Compound, System, Method, Remark, Result
reaction Mo((CH3)3CN)2(N(CH3)2)2* → Mo(CH3C(CH2)(CH3)N)((CH3)3CN)(N(CH3)2)2* + H* on Mo(110) precovered with 9.1 CO per nm², cell cross-section 1.75 nm^2, harmonic transition-state theory on RPBE//rev-vdW-DF2, "the barrier may be far too high, as the path may not begin at the reactant's lowest pose; may be too fast, as any rise to the separated fragments isn't counted; the reactant is unbound in this method, so this means little", log10(k_f/s⁻¹) at 200 °C 1.7; log10(k_f/s⁻¹) at 300 °C 3.9; log10(k_f/s⁻¹) at 400 °C 5.6
step in which adsorbed Ru(CH3)Cl(CO)3 and adsorbed H react to give adsorbed RuCl(CO)3 and adsorbed CH4 on Al/Ru-terminated RuAl(110), -, harmonic transition-state theory on optB88-vdW//rev-vdW-DF2, the same calculation in rev-vdW-DF2 missed its lab check on barriers; a much lower path may exist, "log10 of the forward rate constant in site⁻¹ s⁻¹ at 200 °C and unit coverages -3.9; log10 of the forward rate constant in site⁻¹ s⁻¹ at 300 °C and unit coverages -0.7; log10 of the forward rate constant in site⁻¹ s⁻¹ at 400 °C and unit coverages 1.5; log10 of the reverse rate constant in s⁻¹ at 300 °C, per site at unit coverages -2.0"